Calculated properties

r²SCAN run on monoclinic Sr2InSbO6 (C2/m) finished: shear modulus = 63.4 GPa, Young's modulus = 167 GPa, Poisson ratio = 0.32, density = 6.30 g/cm³, hydrostatic bulk modulus = 153 GPa, universal anisotropy index = 0.51 [experiment: Sr2InSbO6 (cubic, Fm-3m): density 6.34 g/cm³]